Simulation summary

r2SCAN gives Hf7B10N2 (P-6m2) a shear elastic modulus of 227 GPa and a Young's modulus E of 528 GPa.
r²SCAN+rVV10 predicts that ordered Ga0.5Al0.5Ge0.5Si0.5Se (R-3m, no. 166) has a shear elastic modulus of 24 GPa and a Young's modulus E of 60 GPa.
r²SCAN+rVV10 predicts that Ba2Bi4Li4Sr (Immm, no. 71) has a shear elastic modulus of 26 GPa and a Young's modulus E of 62 GPa.
r2SCAN predicts that Al6Ba4O14 (R3m, no. 160) has a shear elastic modulus of 35 GPa and a Young's modulus E of 92 GPa.
r²SCAN+U gives Ni37O40Os2 (P1, no. 1) a shear elastic modulus of 99 GPa and a Young's modulus E of 257 GPa.
r2SCAN predicts that BaPtSi (Cmce, no. 64) has a shear elastic modulus of 26 GPa and a Young's modulus E of 69 GPa.
r²SCAN+rVV10 predicts that AgS (Pbca, no. 61) has a shear elastic modulus of 14 GPa and a Young's modulus E of 39 GPa.
r²SCAN+U gives calcium manganese oxide (CaMnO3) (Pnma, no. 62) a shear elastic modulus of 114 GPa and a Young's modulus E of 287 GPa.